DFT results

LAK on r2SCAN geometries run on amorphous InGaZnO4 of low density (5.53 g/cm³), O atom (bonded to 2 Ga and 1 Zn; 2.81 Å from the defect) at interstitial H (charge -1; as H on metal; nearest metals Zn at 1.8 Å, In at 1.9 Å, Ga at 2.6 Å, Zn at 2.7 Å and Ga at 3.4 Å) (remark: such values missed their lab check; a learned potential made the glass; usually not the lowest form at this charge) finished: electric quadrupole coupling constant C_Q of the O-17 nucleus = 3.98 MHz